Simulation summary

| Compound | Symmetry | Case | Functional | Result |
|---|---|---|---|---|
| InSb3Te6 | P2_1/m | recoil-free γ-ray resonance absorption by antimony-121 | r2SCAN+rVV10 | mean isomer shift against InSb -5.60 mm/s |
| CaCl2 | Pbcn | - | r2SCAN+rVV10 | electron density of states mass 1.7 m_e; effective density of conduction states at 300 K 5.4e+19 per cm³; distance to the next conduction band 0.00 eV; hole mass 3.7 m_e; hole density of states mass 4.7 m_e; effective density of valence states at 300 K 2.5e+20 per cm³ |
| Mg8NiRh2 | C2/m | - | r²SCAN | mean Bader charge (Mg) 1.44 e; mean Bader charge (Ni) -3.46 e; mean Bader charge (Rh) -4.01 e |
| Rb2SiO3 | P2_1/c | - | r²SCAN | calculated least direct gap 4.20 eV |
| LiY6Al5 | Cmmm | - | r²SCAN | states at the Fermi level per eV per atom of its element (Y 4d) 0.60; states at the Fermi level per eV per atom of its element (Al 3p) 0.17 |
| Ra2La4CuPtO10 | Cmmm | - | r²SCAN | nearest neighbours (Cu–O) 1.96 Å; nearest neighbours (Pt–O) 2.01 Å; nearest neighbours (La–O) 2.35 Å; nearest neighbours (Ra–O) 2.97 Å |
| Gd2Cu2Tl | Cmmm | - | r²SCAN | resistivity times mean free path along worst axis 19.4 ×10⁻¹⁶ Ω m²; spin polarisation of current -10 % |
| Sr2TiRuO6 | P4/mmm | - | r²SCAN | site moments (Ru) 1.10 μB |
| Cr3B2 | P4/mbm | - | r²SCAN | nearest neighbours (B–B) 1.80 Å; nearest neighbours (Cr–B) 2.18 Å |
| 1T-TaS2 | - | - | r2SCAN+rVV10 | absorption of a small sphere in water (400 to 700 nm) 26 μm²/μm³; absorption of a small sphere in water (700 to 1350 nm) 7.6 μm²/μm³ |
| Ba2Sr7Ca3 | P2/m | - | r²SCAN | calculated band gap 0.00 eV |
| Ti3RhN | Pm-3m | - | r²SCAN | plasma frequency 4.32 eV; rms Fermi velocity 3.85 ×10⁵ m/s; resistivity times mean free path 10.8 ×10⁻¹⁶ Ω m² |